CdAg$_{2}$SiTe$_{4}$ (I-42m, no. 121)
functional: r2SCAN+rVV10
lattice contribution to the thermal conductivity at 300 K, maximized over direction (Boltzmann equation, r2SCAN functional): 0.81 W/(m·K)